formula & space group & method & result \\
\hline
SrMnNb2N4 & No. 63 & r2SCAN & states at the Fermi level per eV per atom of its element (Sr 4d) 0.013; states at the Fermi level per eV per atom of its element (Mn 3d) 0.12; states at the Fermi level per eV per atom of its element (Nb 4d) 0.22; states at the Fermi level per eV per atom of its element (N 2p) 0.037 \\
Rb6OI2Cl2 & No. 12 & r2SCAN+rVV10 & mean Bader basin volume (Rb) 29.5 Å³; mean Bader basin volume (O) 22.9 Å³; mean Bader basin volume (I) 61.2 Å³; mean Bader basin volume (Cl) 39.5 Å³ \\
LaPd2Sb & R-3m & r2SCAN & states at Fermi level with spin-orbit coupling 0.35 per eV per atom \\
Ni12ZnB5 & Immm & r2SCAN & formation energy -0.24 eV per atom \\
TiFe5Al4 & No. 123 & r2SCAN & shear modulus 97.5 GPa; Young's modulus 237 GPa; Poisson ratio 0.22; density 5.83 g/cm³; hydrostatic bulk modulus 138 GPa; universal anisotropy index 0.28 \\
Sr2MgPt4In3 & No. 115 & r2SCAN & electrons per atom (filled shells, Pt 5d) 9.2; band centre from the Fermi level (filled shells, Pt 5d) -3.07 eV; electrons per atom (filled shells, In 5s) 1.4; band centre from the Fermi level (filled shells, In 5s) -5.96 eV; electrons per atom (filled shells, In 5p) 2.4; band centre from the Fermi level (filled shells, In 5p) -3.02 eV \\
Mg2NiIrAs2 & No. 72 & r2SCAN & states at the Fermi level 0.36 per eV per atom \\
CaMn5Cl12 & No. 12 & r2SCAN+U+rVV10 & electron mass (along b) 1.3 m_e; electron mass (along a) 1.3 m_e \\
Cr2VTe6 & C2/m & r2SCAN+rVV10 & nearest neighbours (Cr–Te) 2.69 Å; nearest neighbours (V–Te) 2.69 Å \\
Na2Fe(CO3)(SO4) & No. 11 & HSE06 & sizes of the largest moments within atomic spheres (Fe) 3.42 μB \\
CuNiCoF6 & No. 15 & r2SCAN+U & elastic constant (C11) 163 GPa; elastic constant (C12) 87.8 GPa; elastic constant (C13) 76.8 GPa; elastic constant (C22) 148 GPa; elastic constant (C23) 76.1 GPa; elastic constant (C33) 107 GPa \\
LiTlOs2O8 & C2/m & r2SCAN & states at the Fermi level per eV per atom of its element (Tl 6s) 0.004; states at the Fermi level per eV per atom of its element (Tl 6p) 0.010; states at the Fermi level per eV per atom of its element (Os 5d) 0.12; states at the Fermi level per eV per atom of its element (O 2p) 0.042 \\
Rb2WO4 & No. 12 & r2SCAN shifted to the HSE06 gap & onset of direct absorption at 1 per μm 6.70 eV; computed onset above band gap 0.52 eV; onset of direct absorption at 10 per μm 6.82 eV; direct absorption at 589 nm 0.00 per μm; efficiency of an ideal solar cell 0.5 μm thick by direct absorption 0.0 % \\
CsCrTe2 & No. 160 & r2SCAN+rVV10 & net magnetic moment 0.00 μB per atom \\
ordered LiBr0.5Cl0.5 & No. 156 & HSE06 & computed least direct gap 6.36 eV; computed band gap with spin-orbit coupling 6.18 eV; computed least direct gap with spin-orbit coupling 6.18 eV \\
VMnPd14 & P4/mmm & r2SCAN & net magnetic moment 0.31 μB per atom \\
TmScIn2Te4 & No. 10 & r2SCAN+rVV10 & mean Bader charge (Tm) 1.75 e; mean Bader charge (Sc) 1.67 e; mean Bader charge (In) 0.57 e; mean Bader charge (Te) -1.14 e \\
Ta2Co2Rh & No. 127 & r2SCAN & reflectance (450 nm) 52 %; reflectance (550 nm) 51 %; reflectance (633 nm) 54 %; reflectance (650 nm) 55 % \\
Na6HfO5 & No. 107 & HSE06 & computed band gap 4.05 eV \\
V4FeRh4 & No. 139 & r2SCAN & shear modulus 65.1 GPa; Young's modulus 178 GPa; Poisson ratio 0.37; density 9.26 g/cm³; hydrostatic bulk modulus 224 GPa; universal anisotropy index 1.8 \\
CsCmSiS4 & No. 62 & r2SCAN+rVV10 & formation energy -1.64 eV per atom \\
Mn6AlGe & No. 200 & r2SCAN & shear modulus 63.5 GPa; Young's modulus 148 GPa; Poisson ratio 0.17; density 6.28 g/cm³; hydrostatic bulk modulus 74.4 GPa; universal anisotropy index 0.41 \\
Sc2HfRu3Ge3 & No. 38 & r2SCAN & formation energy -0.84 eV per atom \\
CaLaCu2 & P21/m & r2SCAN & elastic constant (C46) 2.8 GPa \\